First-principles data

ordered Ta₀.₅Nb₀.₅Ru (No. 123); PET-OMat-S (machine-learned potential) (remark: without LO-TO splitting); highest optical phonon frequency at Γ: 195 cm^-1
ordered Ge₀.₅Sn₀.₅N (No. 166); SevenNet-l3i5 (machine-learned potential); Hill shear modulus: 57.52 GPa; Hill Young's modulus EH: 158.3 GPa; elastic constant C11: 317.7 GPa; elastic constant C12: 155.8 GPa; elastic constant C13: 166.5 GPa; elastic constant C33: 302.1 GPa